DFT results

Crystal & Symmetry & Theory & Heat of formation [eV atom⁻¹] \\
\hline
Mn₃Ti₂Ge & R-3m, No. 166 & r²SCAN & -0.27 \\
ZnCo₂Hf₂ & Immm, No. 71 & r²SCAN & -0.29 \\